compound	case	theory	remark	segregation energy from the sixth to the fourth atomic layer, negative if favourable [eV]
clean (111)B surface of GaAs with 2×2 reconstruction	neutral Ge atom on Ga's site, 1.66 nm² supercell	HSE06-D3(BJ)//r2SCAN+rVV10	r2SCAN+rVV10 missed its lab check; a structure isn't fully relaxed; includes a rearrangement of the surface	-0.05